Calculated properties

| crystal | case | method | theoretical band gap [eV] | expt. |
|---|---|---|---|---|
| zinc-blende silicon carbide | (111) biaxial strain, ε = +1.5% | GFN1-xTB (tight binding) | 1.87 | unstrained SiC (β (cubic, 3C), F-43m): band gap 2.3 eV |